Computed values

ZnEt2 adsorbed on bare β-Si3N4(10-10) (coverage 0.76 per nm², reacted: split into ZnC2H5 (on N) and C2H5 (on Si), 1 Zn-C bond opened) was studied in HSE06-D3//r2SCAN+rVV10 (remark: not checked against measurements; other products may be lower), where its reactive adsorption energy from the gas (negative if exothermic) equals -5.31 eV.

Within rev-vdW-DF2//r2SCAN+rVV10, O3 on GaN(0001) with 0.75 Cl per top Ga atom (coverage 0.95 per nm², reacted: 2 of its O on 1 Ga, Cl came loose from the slab, and in the surface 4 Ga-Cl bonds opened and 2 Ga-Cl bonds formed) (remark: not checked against measurements; the slab has an unscreened polarization field; other products may be lower) is found to have a reactive adsorption energy from the gas (negative if exothermic) of -0.27 eV.